Calculated properties

With PBEsol+SOC, we obtain for the (110) surface of MoFe2Al (Fm-3m) (10.2 Å film) (remark: not the ground state) a surface energy of 2.52 J/m2. With r2SCAN+SOC, we obtain for an Ir₂RhAl₈(001) slab (No. 71) (17.1-Å-thick slab) (remark: doubtful: it includes the strain energy of another functional's geometry) a surface energy of 1.83 J/m2. With MEAM (force field), we obtain for the (100) surface of TiV5 (Cmmm) (6.5 Å film) a surface energy of 2.21 J/m2. With DFT (r2SCAN), we obtain for the (11-20) surface of Y2PtTe (R-3m) (4.1 Å film) a surface energy of 0.92 J/m2. With DFT-LDA, we obtain for a BeHgZnS₃(100) slab (No. 44) (7.4-Å-thick slab) (remark: doubtful: it includes the strain energy of another functional's geometry) a surface energy of 0.53 J/m2. With DFT (PBEsol), we obtain for the (010) surface of WPt3Ni (C2/c) (13.7 Å film) a surface energy of 2.57 J/m2. With DFT (PBEsol), we obtain for the (11-20) surface of RbHgTlCl6 (P312) (3.4 Å film) a surface energy of 0.10 J/m2. With DFT (r2SCAN), we obtain for a Mn₂Fe₅(001) slab (No. 2) (12.3-Å-thick slab) a surface energy of 2.03 J/m2. Calculations on a NdFe₂Si₂(101) slab (No. 139) (3.7-Å-thick slab) with PET-OMat-S (machine-learned potential) yield a surface energy of 1.88 J/m2. With hybrid DFT (HSE06), we obtain for a Ru₄Ni₃(001) slab (No. 12) (22.8-Å-thick slab) (remark: doubtful: it includes the strain energy of another functional's geometry) a surface energy of 2.64 J/m2. Calculations on a LaPb(001) slab (No. 141) (16.6-Å-thick slab) with r2SCAN+SOC (remark: doubtful: it includes the strain energy of another functional's geometry) yield a surface energy of 0.52 J/m2. Calculations on a Ru₃Pt₂Ag(010) slab (No. 8) (8.1-Å-thick slab) with DFT (PBEsol) yield a surface energy of 2.52 J/m2. With DFT (r2SCAN), we obtain for a BaPd₂Ga(11-20) slab (No. 166) (13.1-Å-thick slab) a surface energy of 0.86 J/m2. Calculations on the (010) surface of AgCu5 (Cmmm) (10.9 Å film) with r2SCAN+SOC yield a surface energy of 1.79 J/m2. With DFT (r2SCAN), we obtain for an In₄AlP₃Sb₂(100) slab (No. 119) (6.4-Å-thick slab) a surface energy of 0.66 J/m2. With PET-OMat-S (machine-learned potential), we obtain for an Au₂SiTe₄(101) slab (No. 121) (15.6-Å-thick slab) a surface energy of 0.15 J/m2. Calculations on a TiIr₂Ga(100) slab (No. 139) (4.1-Å-thick slab) with r2SCAN+SOC yield a surface energy of 2.44 J/m2. With DFT (r2SCAN), we obtain for a Ba₄MgIn(110) slab (No. 123) (12.0-Å-thick slab) a surface energy of 0.40 J/m2. Calculations on a Mg₂CdZnS₄(010) slab (No. 8) (9.9-Å-thick slab) with DFT-LDA (remark: doubtful: it includes the strain energy of another functional's geometry) yield a surface energy of 0.66 J/m2. With DFT (PBEsol), we obtain for a MnNiP(100) slab (No. 129) (8.4-Å-thick slab) a surface energy of 2.04 J/m2. Calculations on an Ag₂Cu₇Al₃(010) slab (No. 44) (16.6-Å-thick slab) with DFT (r2SCAN) yield a surface energy of 1.81 J/m2. With DFT (r2SCAN), we obtain for the (11-20) surface of CuZnOS (P3m1) (6.6 Å film) (remark: doubtful: it includes the strain energy of another functional's geometry) a surface energy of 0.60 J/m2. Calculations on a LuInO₃(001) slab (No. 62) (10.8-Å-thick slab) with DFT (r2SCAN) yield a surface energy of 1.57 J/m2. With vdW-DF2, we obtain for the (110) surface of MgSc3Ru2 (P4/mmm) (4.5 Å film) (remark: doubtful: it includes the strain energy of another functional's geometry) a surface energy of 1.35 J/m2.